## TaPt5 [C2/m, monoclinic]
r2SCAN meta-GGA results
shortest Pt nearest-neighbour distance: 2.724 Å
maximum first-shell Pt–neighbour separation r_max: 2.899 Å

## Sn2Pt2S7Te [Cm, monoclinic]
HSE06 hybrid DFT results
shortest Pt nearest-neighbour distance: 2.366 Å
maximum first-shell Pt–neighbour separation r_max: 2.633 Å

## PtSBr2 [P21/m]
r2SCAN+rVV10 results
shortest Pt nearest-neighbour distance: 2.289 Å
maximum first-shell Pt–neighbour separation r_max: 2.502 Å

## Rh3PtGa2 [P2/m]
r2SCAN meta-GGA results
shortest Pt nearest-neighbour distance: 2.636 Å
maximum first-shell Pt–neighbour separation r_max: 2.852 Å

## RhPt5 [C2/m]
r2SCAN meta-GGA results
shortest Pt nearest-neighbour distance: 2.741 Å
maximum first-shell Pt–neighbour separation r_max: 2.804 Å